DFT results

selenium-substituted ZnO in the layered hexagonal structure held planar, with 8.33% of anion sites occupied by Se, unstrained Zn₄₈O₄₄Se₄ supercell
functional: r²SCAN+rVV10
V per cation: 24.11 Å³
c/a axial ratio: 1.352